## amorphous In-Ga-Zn oxide (In:Ga:Zn = 3:2:1), 15 O atoms (those within 4 Å of the defect) at an O vacancy holding two H (charge 0; as two H on metals; the missing O was bonded to 2 In and 2 Ga; nearest metals Ga at 1.6 Å, Ga at 1.9 Å, In at 2.9 Å, In at 3.4 Å and In at 3.5 Å)
r²SCAN results
remark: not checked against measurements; a learned potential made the glass; includes a lasting rearrangement of the glass
mean O 1s binding energy shift in the initial-state approximation, relative to the same atoms without the defect: 0.36 eV

## amorphous Ga-Zn-O with Ga:Zn = 2:1, 96 O atoms, undefected host, quenched structure no. 4
r²SCAN results
remark: not checked against measurements; a learned potential made the glass
average initial-state chemical shift in O 1s binding energy for the 4 sites that are 2-fold coordinated by gallium, referenced to the mean over all oxygen sites: -0.60 eV
initial-state contribution to the oxygen 1s binding-energy shift, averaged over the 48 sites bonded to 2 gallium and 1 zinc atoms and referenced to the average of all oxygen sites: -0.05 eV
initial-state contribution to the oxygen 1s binding-energy shift, averaged over the 4 sites bonded to 2 gallium and 2 zinc atoms and referenced to the average of all oxygen sites: 0.49 eV
average initial-state chemical shift in O 1s binding energy for the 21 sites that are 3-fold coordinated by gallium, referenced to the mean over all oxygen sites: 0.14 eV
initial-state contribution to the oxygen 1s binding-energy shift, averaged over the 11 sites bonded to 1 gallium and 2 zinc atoms and referenced to the average of all oxygen sites: -0.42 eV
initial-state contribution to the oxygen 1s binding-energy shift, averaged over the 5 sites bonded to 1 gallium and 3 zinc atoms and referenced to the average of all oxygen sites: 0.60 eV

## amorphous In-Ga-O with In:Ga = 1:2, 14 O atoms (those within 4 Å of the defect) at an O vacancy holding one H (charge +1; as H on metal; the missing O was bonded to 1 In and 2 Ga; nearest metals Ga at 1.9 Å, In at 2.2 Å, Ga at 2.3 Å, Ga at 3.1 Å and Ga at 3.7 Å)
r²SCAN results
remark: not checked against measurements; a learned potential made the glass; without the cell's charged background, about 0.2 eV higher per unit of positive charge
mean O 1s binding energy shift in the initial-state approximation, relative to the same atoms without the defect: 0.17 eV

## amorphous Ga-Zn oxide (Ga:Zn = 5:1), 14 non-hydroxyl O atoms (those within 4 Å of the defect) at interstitial H (charge -1; as a hydroxyl; nearest metals Zn at 2.5 Å, Ga at 2.5 Å, Ga at 2.6 Å, Ga at 2.6 Å and Ga at 2.8 Å)
r²SCAN results
remark: not checked against measurements; a learned potential made the glass; metals trap two of the electrons; without the cell's charged background, about 0.2 eV higher per unit of positive charge
mean O 1s binding energy shift in the initial-state approximation, relative to the same atoms without the defect: -0.11 eV

## amorphous In-Ga oxide (In:Ga = 2:1), 13 O atoms (those within 4 Å of the defect) at an O vacancy (charge +2; the missing O was bonded to 3 In; nearest metals In at 1.8 Å, In at 2.1 Å, In at 2.5 Å, In at 3.3 Å and Ga at 3.3 Å)
r²SCAN results
remark: not checked against measurements; a learned potential made the glass; includes a lasting rearrangement of the glass; without the cell's charged background, about 0.2 eV higher per unit of positive charge
mean O 1s binding energy shift in the initial-state approximation, relative to the same atoms without the defect: 0.04 eV

## a-In–Ga–Zn–O with cation ratio In:Ga:Zn = 2:1:2, 12 non-hydroxyl O atoms (those within 4 Å of the defect) at interstitial H (charge +1; as a hydroxyl; nearest metals Ga at 2.4 Å, Zn at 2.4 Å, Ga at 2.9 Å, Zn at 3.0 Å and In at 3.3 Å)
r²SCAN results
remark: not checked against measurements; a learned potential made the glass; without the cell's charged background, about 0.2 eV higher per unit of positive charge
mean O 1s binding energy shift in the initial-state approximation, relative to the same atoms without the defect: 0.07 eV